First-principles data

At the one-shot HSE06 on r²SCAN+rVV10 orbitals and geometries level, a free-standing HfO₂ slab (parent phase: tetragonal P42/nmc, orientation: (101), cation layers: 6) (bare slab with 2 Dy replacing surface-layer Hf and 1 oxygen vacancy per 45 Å² in-plane cell, indices in the 3.6 × 3.6 × 5.2 Å basis) (remark: the same calculation in r2SCAN+rVV10 missed its lab check; the doped film is only metastable; the doped film is only metastable with the dopants in the middle) shows a segregation energy from the film's middle (negative if favorable) of -0.631 eV per Dy.